First-principles data

| crystal | space group | method | remark | formation energy [eV/atom] |
|---|---|---|---|---|
| kesterite copper cadmium tin selenide | - | PET-MAD-S 1.6 (machine-learned potential) | - | -0.45 |
| Ag₃CuIn₄Te₈ | P-4 | r2SCAN meta-GGA | - | -0.37 |
| LaAgO₃ | Ama2 | GGA-PBEsol | - | -1.92 |
| La₄Ge₂SSe | Cmmm | HSE06 hybrid DFT | - | -1.68 |
| U2Fe3Al | P63/mmc | SevenNet-0 (machine-learned potential) | doubtful: it relaxed to a cell whose proportions differ from the given one's by over 8% | -0.30 |
| SbSe2 | Pa-3 | PET-OMAD-S (machine-learned potential) | doubtful: it includes the strain energy of another functional's geometry | 0.00 |
| Ni2PdAuSn2 | P4/nmm | PET-OMat-S (machine-learned potential) | - | -0.20 |
| Cu₂HgTiSeTe₃ | Cm | N12 | - | -0.24 |